{"formula": "alpha-Si3N4", "sg": "P31c", "case": "Cd on Si's site, on the 6c site with 4 N neighbours at a mean 1.73 Å, with the pure elements as reservoirs", "xc": "rev-vdW-DF2 with HSE06 band edges", "remark": "not converged with the cell's size; not checked against measurements", "formation energy with Fermi level in mid gap [eV]": 5.62, "most stable charge with Fermi level in mid gap [e]": -2}
{"formula": "S substituting for Si at the metastable form of the coincidence interface of Si-terminated NiSi2(111) with O-terminated α-quartz SiO2(0001)", "case": "substituting at the most open Si lattice site, areal density one solute per 0.88 nm², 7:4 cell matching, rotation angle 19.1°, SiO2 in-plane strains of 2.4% and 2.4%", "xc": "r2SCAN", "remark": "not checked against measurements; an idealized interface, with no sites tried inside the SiO2; the partner has distorted; the clean interface may be only metastable; the two sides sheared, so it depends on the coverage", "segregation energy from a substitutional site in bulk NiSi2 (negative if bound) [eV]": -1.88}
{"formula": "pair of neutral O and Ga atoms in vacuum", "case": "lowest-energy state found, zero impact parameter, as a function of c.m. collision energy", "xc": "scalar-relativistic PBE0", "remark": "not checked against measurements", "distance of closest approach (at 1 eV) [Å]": 1.305, "distance of closest approach (at 3 eV) [Å]": 1.260, "distance of closest approach (at 10 eV) [Å]": 1.157, "distance of closest approach (at 30 eV) [Å]": 1.006, "distance of closest approach (at 100 eV) [Å]": 0.789, "distance of closest approach (at 300 eV) [Å]": 0.579}
{"formula": "orthorhombic Li4Sr3Sb4", "sg": "Immm", "case": "structure optimized with r2SCAN, axes chosen so that c > b > a", "xc": "LAK", "remark": "without dispersion, so weakly bound layers or chains may lie too far apart; its Fermi surface is small, so slight doping could change this greatly", "product ρλ of resistivity and mean free path (constant mean free path, along a) [×10⁻¹⁶ Ω m²]": 286, "product ρλ of resistivity and mean free path (constant mean free path, along b) [×10⁻¹⁶ Ω m²]": 121, "product ρλ of resistivity and mean free path (constant mean free path, along c) [×10⁻¹⁶ Ω m²]": 1590, "product ρλ of resistivity and mean free path (constant mean free path, from the conductivity's mean over directions) [×10⁻¹⁶ Ω m²]": 242}
{"formula": "B2 RhZn", "case": "single-crystalline, (110) top surface, in-plane current with I ⟂ [001], specularity parameter p = 0 at all surfaces", "xc": "r²SCAN + a Boltzmann size-effect model", "remark": "not checked against measurements; its bulk resistivity comes from a calculation that missed its lab check", "thin-film resistivity at 295 K (5 nm thick) [μΩ cm]": 9.66, "thin-film resistivity at 295 K (10 nm thick) [μΩ cm]": 7.13, "thin-film resistivity at 295 K (20 nm thick) [μΩ cm]": 5.75}
{"formula": "the second intermediate in the aqueous cleavage of the Si-Ge bond of SiH(GeH3)2-GeH3 (a cluster model of SiGe) by HF2⁻", "case": "3 further explicit waters, etchant at 1 mol/L, associative path; at this point: with the bond broken and a new group on the center", "xc": "B3LYP-D4/C-PCM", "Si-Ge distance (bond to the leaving group) [Å]": 4.207, "Si-F distance (new bond) [Å]": 1.660, "angle between the new bond and the bond to the leaving group [degrees]": 86}
{"formula": "W_Ta in a-Ir45Ta55", "case": "site average", "xc": "PBEsol on r²SCAN geometries", "remark": "the same calculation in r2SCAN missed its lab check; a learned potential made the glass; only 2 sites gave a value; sites were chosen for an easy hop of the host's atom", "activation energy of the vacancy hop relative to Ta's own (barrier difference less binding) [eV]": 1.01}
{"formula": "LiF (bulk)", "sg": "Fm-3m", "case": "etch reaction LiF(s) + HI(g) → LiI(g) + HF(g)", "xc": "rev-vdW-DF2//r²SCAN+rVV10", "remark": "only r2SCAN+rVV10 has a lab check's verdict", "overall reaction energy per atom removed [eV]": 2.37}